DFT results

Formula; Symmetry; Functional; DOS within ~0.2 eV of EF [states/eV per atom]
HfPtS4; P-4m2; RPBE; 0.506